DFT results

Formula & System & Theory & Remark & Reverse activation barrier from the separately adsorbed products [eV] \\
\hline
surface reaction AlH(CH$_3$)$_2$(a) → AlH(CH$_3$)(a) + CH$_3$(a) on Al-terminated Al$_3$Ti(110) with Cl preadsorbed at 10.0 atoms nm⁻² & 1.4 nm² cell & RPBE//rev-vdW-DF2 & the surface itself rearranges; the layer rearranges into a lower form than its reference; an adsorbed state may be short-lived; the layer has a lower arrangement that the search missed; may include a further rebuilding of the surface; only an estimate, as no saddle converged & 0.40 \\
dissociation of adsorbed Si$_2$H$_6$ into adsorbed SiH$_3$SiH$_2$ and H on Ni/Si-terminated NiSi(111) with 6.9 preadsorbed Cl atoms per nm² & 1.16 nm² cell & optB88-vdW//rev-vdW-DF2 & the same calculation in rev-vdW-DF2 missed its lab check on clean surfaces' barriers; the layer rearranges into a higher form than its reference, and a lower one may exist; the surface itself rearranges & 0.66 \\